When Cl on O's site in amorphous InGaZnO4 (cooled at 270 K/ps) (at an O site originally bonded to Ga at 1.82 Å, Ga at 1.84 Å, In at 2.31 Å, Fermi level at the conduction band minimum, against ½Cl2 and ½O2) is calculated with HISS (remark: a learned potential made the glass; not checked against measurements; one site in one model; may include the glass's own relaxation; includes a lasting rearrangement of the glass), the formation energy (charge -1) is 2.74 eV.

We ran PBEsol on r²SCAN+rVV10 geometries on anatase-phase TiO2 with 1 Mg substituted for Ti and 2 H inserted interstitially in a cell of 16 formula units (energetically preferred among sampled configurations, mechanically free, P1 structure, axes a ≤ b of the anatase parent cell) (remark: this method missed its lab check) and found that its optical permittivity along a is 6.48, its optical permittivity along b is 6.50 and its optical permittivity along c is 5.84.

We ran r²SCAN on a free-standing 1.23 nm thick (100) film of Ag (Fm-3m) (6 atomic layers, 300 K, current along [011], by projection on atomic spheres) and found that its share of the ballistic conductance (layer 1 from the top) is 15.6 %, its share of the ballistic conductance (layer 2 from the top) is 16.5 % and its share of the ballistic conductance (layer 3 from the top) is 17.9 %.

When an ordered monolayer of the carboxylic acid C3H6O2 (R-COOH → RCOO* + ½ H2, R = ethyl) on bare Co(0001) (5.44 molecules per nm², 2 per cell) is calculated with rev-vdW-DF2 (remark: not checked against measurements; uncertain by about 0.2 μB), the change in the ferromagnetic slab's spin moment on coating is -0.1 μB per molecule.

We ran r²SCAN+rVV10 on Sn(NMe2)4 adsorbed on bare TiN(100) (coverage 0.86 per nm², intact) (remark: at best metastable, as a reacted form is lower in r2SCAN+rVV10) and found that its shortest bond from adsorbate N to surface Ti is 2.53 Å, its largest change in Sn-N bond length on adsorption is 0.084 Å and its largest change in C-N bond length on adsorption is 0.029 Å.

When a Ga atom (bonded to 5 O at 1.84 to 2.13 Å) in amorphous In-Ga-O with In:Ga = 3:1 (defect-free, melt-quenched sample 2) is calculated with r²SCAN with semicore states (remark: such values missed their lab check; a learned potential made the glass), the quadrupole coupling C_Q of ⁷¹Ga is -15.6 MHz.

We ran binary-encounter-Bethe (BEB) theory on Hartree-Fock orbitals with an ωB97M-V threshold on gaseous Ni(OAc) (name: (acetato)nickel) (remark: not checked against measurements; Hartree-Fock's electronic state may differ from DFT's) and found that its electron-impact ionization rate coefficient (Maxwellian electrons, kT = 2 eV) is 1.5e-16 m³/s, its electron-impact ionization rate coefficient (Maxwellian electrons, kT = 3 eV) is 1.3e-15 m³/s, its electron-impact ionization rate coefficient (Maxwellian electrons, kT = 5 eV) is 9.6e-15 m³/s and its electron-impact ionization rate coefficient (Maxwellian electrons, kT = 10 eV) is 5.6e-14 m³/s.

We ran LAK on r²SCAN geometries on a Zn atom (bonded to 5 O at 2.00 to 2.12 Å) in amorphous In-Zn oxide (In:Zn = 1:2) (defect-free, quenched sample 2) (remark: such values missed their lab check; a learned potential made the glass) and found that its quadrupole coupling C_Q of ⁶⁷Zn is -7.5 MHz.

We ran binary-encounter-Bethe (BEB) theory on Hartree-Fock orbitals with an ωB97M-V threshold on gaseous TaCl5(C2H4) (name: pentachloro(ethylene)tantalum) (remark: not checked against measurements; Hartree-Fock's electronic state may differ from DFT's) and found that its electron-impact ionization rate coefficient (Maxwellian electrons, kT = 2 eV) is 3e-16 m³/s, its electron-impact ionization rate coefficient (Maxwellian electrons, kT = 3 eV) is 3.3e-15 m³/s, its electron-impact ionization rate coefficient (Maxwellian electrons, kT = 5 eV) is 2.6e-14 m³/s and its electron-impact ionization rate coefficient (Maxwellian electrons, kT = 10 eV) is 1.5e-13 m³/s.

When electron-impact ion-pair formation from gas-phase Re(NH2) giving Re⁺ + NH2⁻ is calculated with r²SCAN-D4//ωB97X-D3(BJ) (remark: not checked against measurements), the thermochemical threshold energy at 0 K is 9.67 eV.

We ran r²SCAN + spin-orbit coupling + Boltzmann transport with a constant mean free path on L12 ZrIr3 (Pm-3m) (r2SCAN structure) (remark: not checked against measurements) and found that its transverse orbital magnetoresistance Δρ/ρ (averaged over three axes, with field times mean free path at 100 T nm) is 0.54 %, its transverse orbital magnetoresistance Δρ/ρ (averaged over three axes, with field times mean free path at 1000 T nm) is 25 %, its longitudinal orbital magnetoresistance Δρ/ρ (averaged over three axes, with field times mean free path at 100 T nm) is 0.23 % and its longitudinal orbital magnetoresistance Δρ/ρ (averaged over three axes, with field times mean free path at 1000 T nm) is 5.7 %.

We ran r²SCAN+rVV10//rev-vdW-DF2 on the reaction chain-C6* → CCCCC* + C* on Al/Ni-terminated NiAl(110) (chain-C6: a chain of bare carbon atoms) (remark: the same calculation in rev-vdW-DF2 missed its lab check) and found that its activation barrier from the adsorbed reactant is 1.45 eV.

When an In atom (bonded to 5 O and 1 H; to 6 O without the defect; 2.20 Å from the defect) at an O vacancy holding one H (charge +1; as H on metal; the missing O was bonded to 3 In and 1 Zn; nearest metals Zn at 2.0 Å, In at 2.2 Å, In at 2.2 Å, In at 2.7 Å and Zn at 3.3 Å) in amorphous In-Zn-O with In:Zn = 1:1 is calculated with r²SCAN (remark: such values missed their lab check, which had only other elements; a learned potential made the glass), the quadrupole coupling C_Q of ¹¹⁵In is -178 MHz and the field-gradient asymmetry η is 0.28.

When a 180° ferroelectric domain wall lying in the (10-10) plane of wurtzite ZnS (zigzag 180° wall with IDB* atomic structure, +4% biaxial strain ⊥ P_s) is calculated with r²SCAN+rVV10, the mean bond length of Zn (inside a domain) is 2.371 Å, the mean bond length of Zn (at the wall) is 2.373 Å and the mean bond length of Zn (at the moving wall's transition state) is 2.407 Å.

When wurtzite AlN co-doped with Ca (8.33% of cation sites) and Hf (8.33% of cation sites) (relaxed lattice parameters and positions (zero stress), one Al40Ca4Hf4N48 SQS, no configurational averaging) is calculated with r²SCAN (remark: the same calculation in r2SCAN+rVV10 missed its lab check), the optical permittivity perpendicular to c is 4.58 and the optical permittivity along c is 4.81.

When NMe3 adsorbed on β-Si3N4(0001) with 6.0 F and 6.0 NH per nm² (coverage 0.67 per nm², intact) is calculated with r²SCAN+rVV10, the deformation energy of the surface is 0.02 eV, the deformation energy of the adsorbate is 0.01 eV, the interaction energy of the deformed adsorbate and surface is -0.57 eV and the nonlocal dispersion term of the adsorption energy is -0.27 eV.

When the ligand transfer O* + Hacac → O-H* + acac*, which hands acac to a top Ti atom (originally bonded to 5 O) on clean rutile TiO2(110) surface (surface unit cell of 1.15 nm²) is calculated with r²SCAN+rVV10 (remark: sensitive to the slab's thickness), the Bader charge of the reacting Ti atom at the transition state is 2.38 e and the Bader charge of the reacting H atom at the transition state is 0.67 e.

When the gas-phase reaction AsH2(NiPr2) → AsH2 + NiPr2 is calculated with a collision-limit estimate on CCSD(T)//PBE0-D3(BJ) (remark: not checked against measurements), the log10 of an upper bound on the high-pressure rate constant in s⁻¹ (200 °C) is -4.6, the log10 of an upper bound on the high-pressure rate constant in s⁻¹ (300 °C) is -0.5 and the log10 of an upper bound on the high-pressure rate constant in s⁻¹ (400 °C) is 2.4.

We ran HSE06//r²SCAN+rVV10 on the removal of one surface atom as MgF2(g) on MgO(111) pre-fluorinated to 13.1 bridging F/nm², with 6.6 O/nm² subsequently replaced at 2 F per O (surface unit cell of 0.92 nm²) (remark: not checked against measurements; a rebuilt layer, which a real surface needn't reach; an upper bound) and found that its removal energy (at the easiest site found, with any ligands taken from the surface) is 4.23 eV.

We ran r²SCAN+rVV10 on the reaction Hf(NMe2)4 → Hf(NMe2)3* + NMe2* (Hf(NMe2)4 = tetrakis(dimethylamido)hafnium) at a full inhibitor layer of butylamine (bound by BuNH2 → C4H10N* + ½ H2; 6.1 per nm²), less one molecule per cell, on Cu(111) (clean surface) (1.48 nm² surface unit cell) (remark: not checked against measurements; a surface atom is drawn up, over an unknown barrier; from a constrained structure, not a true saddle; the inhibitors move aside, over an unknown barrier) and found that its transition-state energy (relative to the separated reactants) is 3.34 eV and its activation barrier (from the adsorbed state) is 3.98 eV.

When the etch step (*O)3Si(OCH3) + HF(g) + H2O(g) → (*O)3SiF + CH3OH(g) + H2O(g) (HF replacing OCH3, with H2O as the proton's relay) on α-cristobalite SiO2(101) with 4.9 single silanols per nm² (1.63 nm² cell) is calculated with r²SCAN+rVV10 (remark: not checked against measurements), the co-adsorption energy of both molecules before reaction (negative if bound) is -1.42 eV, the reaction energy (from the separated reactants to the separated products) is -0.18 eV, the reaction energy (from the separated reactants to the separated products, at the best site found) is -0.28 eV, the reaction energy (from the separated reactants to the adsorbed products, before desorption) is -1.28 eV and the desorption energy of both gaseous products is 1.10 eV.

When an excess Ru atom in BPSG with B:P:Si = 3:2:14 (+1 charge state, average over supercells) is calculated with r²SCAN (remark: the glass is a bond-switching model), the Bader charge of Ru (at the transition state of migration) is 0.82 e, the net spin moment (at the transition state of migration) is 3 μB, the distance from Ru to its nearest atom (at the transition state of migration) is 2.29 Å and the strain energy of the glass (at the transition state of migration) is 0.50 eV.

When the reaction OH(surface) + 1/2 F2(g) → F(surface) + 1/2 O2(g) + 1/2 H2(g) on OH-covered bixbyite-type In2O3(111) with 3.4 nm⁻² bridge-bonded OH, after one-for-one F-for-OH exchange of 3.4 OH nm⁻² (surface unit cell of 1.78 nm²) is calculated with RPBE//r²SCAN+rVV10 (remark: not checked against measurements), the mean reaction energy (from zero up to this coverage) is -0.71 eV.

We ran PBE0-D3(BJ) on gaseous TeH(SMe) and found that its Te-H distance (centre to ligand) is 1.667 Å, its Te-S distance (centre to ligand) is 2.366 Å, its intrinsic atomic orbital charge on the central Te is 0.15 e and its Bader charge on the central Te is 0.47 e.

When Nb3Be2 (P4/mbm) (DFT-r2SCAN optimised crystal structure) is calculated with r²SCAN, the ballistic conductance per area (across the (001) plane) is 0.896 ×10¹⁵ S/m², the ballistic conductance per area (across the (100) plane) is 0.746 ×10¹⁵ S/m², the ballistic conductance per area (across the (110) plane) is 0.691 ×10¹⁵ S/m², the ballistic conductance per area (across the (101) plane) is 0.882 ×10¹⁵ S/m² and the ballistic conductance per area (across the (111) plane) is 0.860 ×10¹⁵ S/m².

When Nb on Ga's site in wurtzite GaN (P63mc) (charge +2) is calculated with r²SCAN, the Bader charge of N (mean over 4 atoms 1.9 Å from the defect's centre) is -1.57 e, the Bader charge of N (one atom 3.2 Å from the defect's centre) is -1.62 e, the Bader charge of Ga (mean over 3 atoms 3.2 Å from the defect's centre) is 1.62 e and the Bader charge of Ga (mean over 9 atoms 3.3 Å from the defect's centre) is 1.62 e.

We ran rev-vdW-DF2 on the reaction CH3CHCH3* → CH3CCH3* + H* on Si-terminated NiSi2(111) (remark: this method missed its lab check) and found that its activation barrier from the adsorbed reactant is 1.78 eV.

When O on N's site next to a vacancy of N in Si2N2O (Cmc21) (charge +1, spin 1/2, about C1 symmetry, nucleus: Si with 1 O at 1.62 Å and 3 N at 1.71 to 1.73 Å, 3.0 Å from the atom with the most spin) is calculated with DD-PBE0 on HSE06 geometries (remark: this charge is never the stable one; the isotropic part lacks core polarization), the isotropic ²⁹Si hyperfine coupling a is -19.1 MHz and the axial ²⁹Si hyperfine coupling b (A∥ = a + 2b) is -1.61 MHz.

We ran r²SCAN on heavily nitrogen-doped 3C-SiC (F-43m) with 0.926% silicon-site substitution (4.5×10²⁰ cm⁻³) (periodic dopant array, charge state q = 0, cell fixed to the undoped r2SCAN lattice, local symmetry 3m, no SOC) (remark: not checked against measurements) and found that its dopant scattering potential for electrons (rms matrix element times cell volume, between states 1.44 Å⁻¹ apart and 0.00 eV from the band edge) is 30 eV Å³.

We ran r²SCAN-D4//ωB97X-D3(BJ) on the gas-phase dissociative ionization e⁻ + TeH(NMe2) → Te(NMe2) + H⁺ + 2 e⁻ (remark: not checked against measurements) and found that its thermochemical threshold energy at 0 K is 16.01 eV.

We ran transition-state theory on ωB97M-V//r²SCAN+rVV10 on the reaction Mo(CO)6 → Mo(CO)5* + CO at a full inhibitor layer of acetylacetone (enol) (bound by Hacac + OH* → C5H7O2* + H2O; 3.6 per nm²), less one molecule per cell, on a-Al2O3 slab with 7.2 surface OH per nm² (at a gas pressure of 10 Pa, in a 1.11 nm² simulation cell) (remark: not checked against measurements; one patch of a glass that a learned potential made; the slab has a lower form; with estimated vibrations) and found that its log10 of the net rate per site in s⁻¹, ignoring competing reactions (150 °C) is -11.8, its log10 of the net rate per site in s⁻¹, ignoring competing reactions (250 °C) is -9.4 and its log10 of the net rate per site in s⁻¹, ignoring competing reactions (350 °C) is -7.7.

We ran DD-PBE0 on amorphous indium zinc oxide (2:1 In:Zn) with one O replaced by N (averaged over sites) (remark: a learned potential made the glass; not checked against measurements, and a related check on crystals missed) and found that its transition level below conduction band (+1/-1) is 0.52 eV and its transition level above valence band (+1/-1) is 2.02 eV.